Q: What does DFT-r2SCAN give for Zr2Ti2NbN5 (space group C2/m)?
A: The mean density of states in a window of roughly ±0.2 eV centred on EF is 0.380 states/eV per atom.

Q: What does DFT-PBE give for ordered Si₀.₅Ge₀.₅ (space group P6₃/mmc)?
A: The mean density of states in a window of roughly ±0.2 eV centred on EF is 0.368 states/eV per atom and the ΔE (vs. P3m1 phase) is 311.4 meV atom⁻¹.

Q: What does WC give for PtAgCuAl (space group Pmmm)?
A: The mean density of states in a window of roughly ±0.2 eV centred on EF is 0.381 states/eV per atom and the ⟨vF⟩ is 6.872 10⁵ m/s.

Q: What does r²SCAN+rVV10 give for ordered PtGe₀.₅Si₀.₅ (space group Pmm2)?
A: The mean density of states in a window of roughly ±0.2 eV centred on EF is 0.519 states/eV per atom and the ⟨vF⟩ is 5.817 10⁵ m/s.

Q: What does DFT (LDA) give for Fe2Si (space group P63/mmc)?
A: The mean density of states in a window of roughly ±0.2 eV centred on EF is 0.893 states/eV per atom, the electron spin polarization in an energy window around EF is -44.28 % and the maximum site-projected spin moment is 2.235 μB.

Q: What does DFT (LDA) give for WC-type NbN (space group P-6m2) (-2.4% biaxial strain in the (10-10) plane, other dimensions held)?
A: The mean density of states in a window of roughly ±0.2 eV centred on EF is 0.127 states/eV per atom.

Q: What does DFT-PBE give for LiAlPI (space group P6₃mc) (remark: doubtful)?
A: The mean density of states in a window of roughly ±0.2 eV centred on EF is 0.136 states/eV per atom.

Q: What does DFT-PBEsol give for ordered In₁.₅Al₀.₅PBi (space group R3m) (on the lattice of In3AlP2Sb2)?
A: The mean density of states in a window of roughly ±0.2 eV centred on EF is 0.151 states/eV per atom.

Q: What does LDA (VWN) give for Ru₂Pt (space group P6₃/mmc) (on the lattice of Ru2Ni)?
A: The mean density of states in a window of roughly ±0.2 eV centred on EF is 0.968 states/eV per atom.

Q: What does DFT-PBE give for a two-dimensional crystal of PbGeCTe (-1% biaxial strain in its plane) (remark: doubtful)?
A: The mean density of states in a window of roughly ±0.2 eV centred on EF is 0.226 states/eV per atom.

Q: What does revTPSS give for WZrSiGe (space group Pmm2)?
A: The mean density of states in a window of roughly ±0.2 eV centred on EF is 0.501 states/eV per atom.

Task: estimate the WC result for Cu (copper).
Answer: mean density of states in a window of roughly ±0.2 eV centred on EF 0.300 states/eV per atom and ⟨vF⟩ 10.87 10⁵ m/s

Task: estimate the DFT (LDA) result for cinnabar-type mercuric telluride (space group P3₁21) (remark: doubtful).
Answer: mean density of states in a window of roughly ±0.2 eV centred on EF 0.497 states/eV per atom

Q: What does DFT-r2SCAN give for NiAs-type chromium monotelluride (space group P6₃/mmc) (+5.4% shear strain between [1-100] and [0001])?
A: The mean density of states in a window of roughly ±0.2 eV centred on EF is 0.351 states/eV per atom, the electron spin polarization in an energy window around EF is 96.06 % and the maximum site-projected spin moment is 3.841 μB.
In experiments on unstrained CrTe (NiAs type, P63/mmc), the ordered moment is 2.45 μB (for Cr).

Q: What does revPBE give for HfTi3TaN5 (space group R3m)?
A: The mean density of states in a window of roughly ±0.2 eV centred on EF is 0.403 states/eV per atom.

Task: estimate the DFT-PBEsol result for LaNi₂Ge₂ (space group I4/mmm).
Answer: mean density of states in a window of roughly ±0.2 eV centred on EF 0.793 states/eV per atom, orientationally averaged unscreened plasma frequency 4.536 eV, in-plane Drude plasma frequency 4.122 eV, Drude ħω_p (c-axis component) 5.268 eV, directionally averaged resistivity–mean free path product 11.55 10⁻¹⁶ Ω m² and resistivity–mean free path product in the basal plane 12.95 10⁻¹⁶ Ω m²

Task: estimate the r²SCAN+rVV10 result for In₂B₂N₃P (space group P6̄m2) (remark: doubtful).
Answer: mean density of states in a window of roughly ±0.2 eV centred on EF 0.335 states/eV per atom

Task: estimate the DFT-PBEsol result for Lu (lutetium) (space group P6₃/mmc).
Answer: mean density of states in a window of roughly ±0.2 eV centred on EF 1.582 states/eV per atom, ⟨vF⟩ 3.344 10⁵ m/s, orientationally averaged unscreened plasma frequency 4.406 eV, in-plane Drude plasma frequency 3.724 eV, Drude ħω_p (c-axis component) 5.524 eV and directionally averaged resistivity–mean free path product 9.358 10⁻¹⁶ Ω m²

Task: estimate the DFT-r2SCAN result for YCrGe₃ (space group P6₃/mmc) (no spin).
Answer: mean density of states in a window of roughly ±0.2 eV centred on EF 0.608 states/eV per atom

Q: What does DFT-PBEsol give for CdTe (space group I-4m2)?
A: The mean density of states in a window of roughly ±0.2 eV centred on EF is 0.351 states/eV per atom and the ⟨vF⟩ is 10.62 10⁵ m/s.

Q: What does DFT-PBE give for ordered TiGe₀.₅Si₀.₅ (space group P4/mmm) (at 8 GPa)?
A: The mean density of states in a window of roughly ±0.2 eV centred on EF is 0.554 states/eV per atom and the ⟨vF⟩ is 4.436 10⁵ m/s.

Task: estimate the DFT-PBEsol result for CaCoNiAs2 (space group I-4m2).
Answer: mean density of states in a window of roughly ±0.2 eV centred on EF 0.779 states/eV per atom, electron spin polarization in an energy window around EF -31.95 % and maximum site-projected spin moment 0.621 μB

Task: estimate the LAK result for rock-salt vanadium monoxide (space group Fm3̄m) (remark: not the ground state; doubtful).
Answer: mean density of states in a window of roughly ±0.2 eV centred on EF 1.248 states/eV per atom and ⟨vF⟩ 3.921 10⁵ m/s

Task: estimate the DFT (LDA) result for Mn₂Co₄GaGe (space group R3̄m).
Answer: mean density of states in a window of roughly ±0.2 eV centred on EF 0.432 states/eV per atom, electron spin polarization in an energy window around EF 77.89 % and maximum site-projected spin moment 3.074 μB

Task: estimate the WC result for Pb₂In (space group I4/mmm).
Answer: mean density of states in a window of roughly ±0.2 eV centred on EF 0.538 states/eV per atom and ⟨vF⟩ 11.93 10⁵ m/s

Q: What does DFT-PBEsol give for Ag₅CuSn₂ (space group Pm) (-0.5% uniaxial strain along [100])?
A: The mean density of states in a window of roughly ±0.2 eV centred on EF is 0.258 states/eV per atom, the E_strained − E_unstrained is 0.121 meV atom⁻¹ and the σ (uniaxial, tension positive) is -0.416 GPa.

Q: What does rev-vdW-DF2 give for BaZrO₂ (space group R3m)?
A: The mean density of states in a window of roughly ±0.2 eV centred on EF is 0.301 states/eV per atom and the ⟨vF⟩ is 1.940 10⁵ m/s.

Task: estimate the LAK result for CaY2CrO6 (space group R-3).
Answer: mean density of states in a window of roughly ±0.2 eV centred on EF 0.517 states/eV per atom, electron spin polarization in an energy window around EF 100 % and maximum site-projected spin moment 2.115 μB

Task: estimate the DFT (LDA) result for Bi2O2Te (space group I4/mmm).
Answer: mean density of states in a window of roughly ±0.2 eV centred on EF 0.047 states/eV per atom

Task: estimate the DFT-PBE result for ZrWTe₈ (space group P422) (+2% biaxial strain in the (110) plane).
Answer: mean density of states in a window of roughly ±0.2 eV centred on EF 0.293 states/eV per atom

Q: What does DFT-PBE give for ordered Ta₀.₅Nb₀.₅N (space group Imm2) (+0.8% biaxial strain in the (001) plane)?
A: The mean density of states in a window of roughly ±0.2 eV centred on EF is 0.056 states/eV per atom, the E_strained − E_unstrained is 3.149 meV atom⁻¹ and the mean in-plane stress σ∥ (positive = tensile) is 5.776 GPa.

Q: What does DFT (LDA) give for LaPd₂Ge₂ (space group I4/mmm)?
A: The mean density of states in a window of roughly ±0.2 eV centred on EF is 0.578 states/eV per atom.